Simulation summary

GaCoMo (space group No. 107)
functional: r²SCAN
mean atoms-in-molecules (AIM) basin volume for Mo: 14.7 Å³
mean atoms-in-molecules (AIM) basin volume for Co: 11.9 Å³
mean atoms-in-molecules (AIM) basin volume for Ga: 12.8 Å³

Ag3BrCl2 (space group Cc)
functional: r2SCAN+rVV10
electron effective mass m*: 0.29 mₑ

BaPdGa4 (space group Pmma)
functional: r²SCAN
N(EF): 0.29 per eV per atom

SnIn₄Ag₃Ba₂ (space group No. 115)
functional: r²SCAN
R(450 nm): 52 %
R(550 nm): 54 %
R(633 nm): 56 %
R(650 nm): 56 %

CaGe₂NbO₇ (space group No. 5)
functional: r²SCAN
n(O 2p) per atom summed over filled states: 5.0
occupied O 2p band center relative to the valence band maximum: -5.64 eV

vanadium monosulfide (VS) (space group No. 187)
functional: r²SCAN
real part of the dielectric function at 633 nm: 6.7
imaginary part of the dielectric function at 633 nm: 21

Na5MnO4 (space group Pmn21)
functional: r2SCAN+U shifted to the HSE06 gap
threshold energy for direct absorption of 1 per micrometer: 3.05 eV
calculated absorption threshold measured from the band-gap energy: 0.01 eV
threshold energy for direct absorption of 10 per micrometer: 3.12 eV
α_direct at λ = 589 nm: 0.00 per μm
maximum theoretical PV efficiency for a 0.5-micrometer-thick absorber (direct absorption only): 3.9 %

C₈H₆Cl₃NO (space group No. 7)
functional: r2SCAN+rVV10
distance between the nearest hydrogen and nitrogen atoms: 1.02 Å
distance between the nearest carbon and hydrogen atoms: 1.08 Å
distance between the nearest carbon and oxygen atoms: 1.23 Å
minimum C–C interatomic distance: 1.39 Å
distance between the nearest carbon and chlorine atoms: 1.72 Å

C5H7N3O2 (space group P21/c)
functional: r2SCAN+rVV10
distance to the convex hull: 284 meV/atom
cohesive energy Ec: 4.63 eV atom⁻¹
mass density: 1.53 g/cm^3

CdLa₂B₁₀O₁₉ (space group No. 5)
functional: r2SCAN shifted to the HSE06 gap
threshold energy for direct absorption of 1 per micrometer: 6.72 eV
calculated absorption threshold measured from the band-gap energy: 0.06 eV
threshold energy for direct absorption of 10 per micrometer: 6.90 eV
α_direct at λ = 589 nm: 0.00 per μm
maximum theoretical PV efficiency for a 0.5-micrometer-thick absorber (direct absorption only): 0.0 %

CuAg₆F₁₂ (space group No. 2)
functional: r2SCAN+U
cell volume per atom: 14.2 Å3/atom

YScMgGa (space group F-43m)
functional: r²SCAN
calculated band gap: 0.00 eV

NH₄CuPO₄·H₂O (space group No. 14)
functional: r2SCAN+U+rVV10
saturation magnetisation μ_0M_s: 0.050 T

FeCs₃Br₅ (space group No. 140)
functional: r2SCAN+U+rVV10
distance between the nearest iron and bromine atoms: 2.45 Å
distance between the nearest cesium and bromine atoms: 3.54 Å

GaAu₆Cu₅ (space group No. 71)
functional: r²SCAN
unscreened plasma energy of the conduction electrons: 7.93 eV
negative of the ratio of the real to the imaginary part of the permittivity at 633 nm: 2.3
solar-weighted absorptance of an optically thick sample: 20 %
visible light transmittance of a 10 nm film: 47 %
width of the photon-energy range with hyperbolic dispersion: 0.00 eV
average interband contribution to Im(ε) in the 800–2500 nm range: 20

ZrNiAs (space group P63/mmc)
functional: r²SCAN
400–700 nm absorption cross section per volume of a sphere in water in the small-particle limit: 12 μm²/μm³
700–1350 nm absorption cross section per volume of a sphere in water in the small-particle limit: 4.9 μm²/μm³

K2TlNi3F12 (space group R-3m)
functional: r2SCAN+U
site-projected magnetic moment of Ni: 1.53 μ_B

YO₂ (space group No. 2)
functional: HSE06
calculated smallest direct gap: 2.65 eV

Pu₂MgK₃O₉ (space group No. 8)
functional: r2SCAN+U
n(O 2p) per atom summed over filled states: 4.7
occupied O 2p band center relative to the valence band maximum: -2.60 eV

FeYBaO₄ (space group No. 62)
functional: r2SCAN+U
n(O 2p) per atom summed over filled states: 5.1
occupied O 2p band center relative to the valence band maximum: -2.17 eV

BiFe₃Y₃ (space group No. 176)
functional: r²SCAN
plasma frequency: 1.82 eV
RMS Fermi velocity: 2.18 ×10⁵ m/s
electrical resistivity times electron MFP: 35.5 ×10⁻¹⁶ Ω m²
lowest plasma frequency ωp: 1.71 eV
maximum Drude plasma frequency: 2.03 eV
resistivity scaling figure of merit ρλ for the best axis: 28.8 ×10⁻¹⁶ Ω m²

NaCeO(PO4) (space group C2/c)
functional: r2SCAN shifted to the HSE06 gap
threshold energy for direct absorption of 1 per micrometer: 4.24 eV
calculated absorption threshold measured from the band-gap energy: 0.23 eV
threshold energy for direct absorption of 10 per micrometer: 4.51 eV
α_direct at λ = 589 nm: 0.00 per μm
maximum theoretical PV efficiency for a 0.5-micrometer-thick absorber (direct absorption only): 0.0 %

GaIn₂Y₆ (space group No. 189)
functional: r²SCAN
bulk resistivity times mean free path along the axis where the product is largest: 119 ×10⁻¹⁶ Ω m²
spin polarization of the current: 31 %

ZnIr₄Sc₃ (space group No. 166)
functional: r²SCAN
interband ε2 at 0.5 eV: 47
interband ε2 at 0.75 eV: 13
interband ε2 at 1 eV: 34
interband ε2 at 1.25 eV: 31
interband ε2 at 1.5 eV: 21
interband ε2 at 2 eV: 15

ordered Ga₀.₇₅Al₀.₂₅P (space group No. 121)
functional: r²SCAN
n(Ga 4s) per atom summed over filled states: 1.0
occupied Ga 4s band center relative to the valence band maximum: -7.09 eV
n(Ga 4p) per atom summed over filled states: 1.9
n(Al 3p) per atom summed over filled states: 1.7
n(P 3p) per atom summed over filled states: 3.8
occupied P 3p band center relative to the valence band maximum: -2.89 eV

Sc2RhCuIn4 (space group Amm2)
functional: r²SCAN
elastic constant C44: 32.6 GPa
elastic constant C55: 55.5 GPa
elastic constant C66: 75.1 GPa

Cs₃As₂Br₆Cl₃ (space group No. 164)
functional: r2SCAN+rVV10
mean atoms-in-molecules (AIM) basin volume for Cs: 36.6 Å³
mean atoms-in-molecules (AIM) basin volume for As: 15.5 Å³
mean atoms-in-molecules (AIM) basin volume for Br: 36.0 Å³
mean atoms-in-molecules (AIM) basin volume for Cl: 30.0 Å³

VCaKBr₆ (space group No. 15)
functional: r2SCAN+U+rVV10
distance to the convex hull: 39 meV/atom
mass density: 3.44 g/cm^3

V₂CoBaNa₂O₈ (space group No. 147)
functional: r2SCAN+U
distance between the nearest vanadium and oxygen atoms: 1.68 Å
distance between the nearest cobalt and oxygen atoms: 2.09 Å
distance between the nearest sodium and oxygen atoms: 2.34 Å
distance between the nearest barium and oxygen atoms: 2.81 Å

PtCa₂ (space group No. 189)
functional: r²SCAN
distance between the nearest calcium and platinum atoms: 2.94 Å

AlCr₆V₅ (space group No. 71)
functional: r2SCAN+SOC
magnetocrystalline anisotropy constant: 0.045 MJ/m³
magnetocrystalline anisotropy (MCA): 0.0040 meV per magnetic atom
anisotropy field Ba: 0.22 T
hardness parameter κ: 0.46
BH_max limit: 51 kJ/m³
spin-only magnetisation: 0.51 T

Cr₄CuO₁₂ (space group No. 5)
functional: r2SCAN+U
elastic constant C44: 16.6 GPa
elastic constant C55: 17.3 GPa
elastic constant C66: 14.0 GPa
elastic constant C15: 1.0 GPa
elastic constant C25: 2.9 GPa
elastic constant C35: -8.9 GPa